First-principles data

We ran r²SCAN+U on Tl2InNpI6 (No. 146) and found that its neptunium 6d occupation number per atom is 1.8, its neptunium 5f occupation number per atom is 4.2, its normalized first moment of the occupied Np 5f projected density of states about the VBM is -0.97 eV, its iodine 5p occupation number per atom is 5.3 and its normalized first moment of the occupied I 5p projected density of states about the VBM is -2.06 eV.
We ran r²SCAN on LiScCoSb (No. 216) and found that its scandium 3d occupation number per atom is 2.2, its normalized first moment of the occupied Sc 3d projected density of states about the VBM is -1.65 eV, its cobalt 3d occupation number per atom is 8.1, its normalized first moment of the occupied Co 3d projected density of states about the VBM is -1.01 eV, its antimony 5s occupation number per atom is 1.5 and its normalized first moment of the occupied Sb 5s projected density of states about the VBM is -10.31 eV.
When Rh2PtSn2 (No. 36) is calculated with r²SCAN, the rhodium 4d occupation number per atom is 8.5, the barycentre of the filled part of the Rh 4d band referenced to the Fermi energy is -2.42 eV, the platinum 5d occupation number per atom is 9.1, the barycentre of the filled part of the Pt 5d band referenced to the Fermi energy is -3.66 eV, the tin 5s occupation number per atom is 1.3 and the barycentre of the filled part of the Sn 5s band referenced to the Fermi energy is -8.35 eV.
We ran r²SCAN on CsHPO3F (No. 2) and found that its cesium 5p occupation number per atom is 6.0, its normalized first moment of the occupied Cs 5p projected density of states about the VBM is -5.51 eV, its hydrogen 1s occupation number per atom is 0.4, its normalized first moment of the occupied H 1s projected density of states about the VBM is -7.68 eV, its phosphorus 3p occupation number per atom is 1.1 and its normalized first moment of the occupied P 3p projected density of states about the VBM is -4.78 eV.
When BaSrCeZrO6 (No. 2) is calculated with r²SCAN, the barium 5p occupation number per atom is 5.9, the normalized first moment of the occupied Ba 5p projected density of states about the VBM is -10.31 eV, the cerium 5d occupation number per atom is 1.5, the normalized first moment of the occupied Ce 5d projected density of states about the VBM is -2.23 eV, the cerium 4f occupation number per atom is 0.9 and the normalized first moment of the occupied Ce 4f projected density of states about the VBM is -0.91 eV.
We ran r²SCAN on TiPt12In3 (No. 123) and found that its titanium 3d occupation number per atom is 2.7, its barycentre of the filled part of the Ti 3d band referenced to the Fermi energy is -2.99 eV, its platinum 5d occupation number per atom is 9.0, its barycentre of the filled part of the Pt 5d band referenced to the Fermi energy is -3.30 eV, its indium 5s occupation number per atom is 1.2 and its barycentre of the filled part of the In 5s band referenced to the Fermi energy is -6.33 eV.
When RbB3O5 (No. 19) is calculated with r²SCAN, the rubidium 4p occupation number per atom is 6.0, the normalized first moment of the occupied Rb 4p projected density of states about the VBM is -8.31 eV, the boron 2p occupation number per atom is 1.1, the normalized first moment of the occupied B 2p projected density of states about the VBM is -4.91 eV, the oxygen 2p occupation number per atom is 4.9 and the normalized first moment of the occupied O 2p projected density of states about the VBM is -2.83 eV.
We ran r²SCAN on Pt6Zn5Ge (Immm) and found that its germanium 4p occupation number per atom is 3.1 and its barycentre of the filled part of the Ge 4p band referenced to the Fermi energy is -5.37 eV.
We ran r²SCAN+U on alpha-MnMoO4 and found that its manganese 3d occupation number per atom is 5.1, its normalized first moment of the occupied Mn 3d projected density of states about the VBM is -2.27 eV, its molybdenum 4d occupation number per atom is 3.4, its normalized first moment of the occupied Mo 4d projected density of states about the VBM is -5.15 eV, its oxygen 2p occupation number per atom is 4.9 and its normalized first moment of the occupied O 2p projected density of states about the VBM is -3.66 eV.
We ran r²SCAN on CrMn2CuN (No. 115) and found that its nitrogen 2p occupation number per atom is 4.3 and its barycentre of the filled part of the N 2p band referenced to the Fermi energy is -6.24 eV.
When NiAu2 (No. 139) is calculated with r²SCAN, the nickel 3d occupation number per atom is 8.8, the barycentre of the filled part of the Ni 3d band referenced to the Fermi energy is -1.61 eV, the gold 5d occupation number per atom is 9.7 and the barycentre of the filled part of the Au 5d band referenced to the Fermi energy is -4.59 eV.
We ran r²SCAN on KVO2F2 (No. 11) and found that its potassium 3p occupation number per atom is 6.0, its normalized first moment of the occupied K 3p projected density of states about the VBM is -10.52 eV, its vanadium 3d occupation number per atom is 2.8, its normalized first moment of the occupied V 3d projected density of states about the VBM is -3.42 eV, its oxygen 2p occupation number per atom is 4.7 and its normalized first moment of the occupied O 2p projected density of states about the VBM is -2.01 eV.